formula & symmetry & case & measured & method & calculated electronic band gap [eV] \\
\hline
PtCoPd & I4mm, tetragonal & - & - & PBE & 0.00 \\
AlNbO4 & P-4m2 & - & - & GW (G₀W₀@PBE) & 3.47 \\
β-cristobalite silica & I-42d, tetragonal & -0.5% isotropic strain within the (001) plane & unstrained SiO2 (amorphous, fused silica): band gap 9.0 eV (298 K) & PW91 & 5.79 \\
spinel silicon nitride & - & +1.2% isotropic strain within the (001) plane & unstrained Si3N4 (γ, spinel, Fd-3m): band gap 5.05 eV (direct) & HSE06@PBE & 4.48 \\
Os4GeSi3 & R3 & - & - & PBE & 0.45 \\
MnFeBr4 & - & isolated sheet, in-plane uniaxial ε = +4%, ⊥ shortest lattice translation & - & PBEsol & 0.00 \\
YPdCd & F-43m & - & - & r2SCAN & 0.00 \\
CuZn2GaSe4 & R3m & - & - & PBEsol & 0.00 \\